hafnium germanate (#13) | rSCAN | average electron effective mass: 0.83 m_e
rhombohedral AlBiO3 (#161), uniaxially strained by +1.2% along [0001] | vdW-DF2 | average electron effective mass: 0.42 m_e
paraelectric lithium metaniobate (#167) | GGA-PBEsol (remark: doubtful) | average electron effective mass: 0.58 m_e
SnTiCa2O6 (#25) | GGA-PBEsol (remark: doubtful) | average electron effective mass: 1.68 m_e
rock salt lithium chloride, biaxial ε∥ = +1.6%, (110) plane | PBE+D2 | average electron effective mass: 0.47 m_e
Pb2SnTiO6 (R3m), +1.6% uniaxial strain along [0001] | GGA-PBE (remark: doubtful) | average electron effective mass: 1.08 m_e
GeSi2N4 (#6), biaxial ε∥ = -1%, (100) plane | GFN1-xTB (tight binding) (remark: doubtful) | average electron effective mass: 1.24 m_e
Cd3Se2Te (P3m1), +3% biaxial strain in the (0001) plane | GGA-PBEsol (remark: doubtful: the gap is so narrow that the bands may be inverted) | average electron effective mass: 0.05 m_e
BiCoZr (#216) | GGA-PBE | average electron effective mass: 1.67 m_e
Al2GaInSe6 (#8), biaxial ε∥ = +1.2%, (001) plane | GGA-PBE | average electron effective mass: 0.24 m_e
Cu2GaAlSe4 (I-4), +3% uniaxial strain along [100] | GLLB-SC | average electron effective mass: 0.12 m_e
Ge2PtS3Se3, sheet | GGA-PBE (remark: doubtful) | average electron effective mass: 0.51 m_e
SnMg4SiO8 (#216), biaxial ε∥ = -0.8%, (001) plane | GGA-PBEsol | average electron effective mass: 0.33 m_e
ZrHf3O8 (#10), at 3 gigapascals | GGA-PBE (remark: doubtful) | average electron effective mass: 0.94 m_e
Cu2Se (Pn-3m), at 1.5 GPa | PBEsol+D3 | average electron effective mass: 0.24 m_e
NaMg4LaSb4 (P2/m), on the lattice of NaMg4LaBi4 | BLYP+D3 | average electron effective mass: 0.36 m_e
In2TeSe (#8), uniaxially strained by -2.4% along [100] | PBE+D4 | average electron effective mass: 0.07 m_e
In4TeSeS2, sheet | PBEsol+D3(BJ) | average electron effective mass: 0.20 m_e
TiSi4C5 (#119) | r²SCAN (remark: doubtful) | average electron effective mass: 1.66 m_e
In3ScO6 (R3) | GGA-PBEsol | average electron effective mass: 0.25 m_e
Mo3WS4Se4 (#156), biaxial ε∥ = -1%, (0001) plane | GFN1-xTB (tight binding) (remark: doubtful: it relaxed to a cell whose proportions differ from the given one's by over 8%) | average electron effective mass: 0.90 m_e
cesium magnesium triiodide (#194) | r2SCAN+rVV10 | average electron effective mass: 0.58 m_e
Cu3TeS3Cl (#160), biaxial ε∥ = -0.8%, (10-10) plane | GGA-PBE | average electron effective mass: 0.37 m_e
ScTaO4 (P21/c), -2.4% biaxial strain in the (001) plane | optB88-vdW (remark: doubtful) | average electron effective mass: 1.62 m_e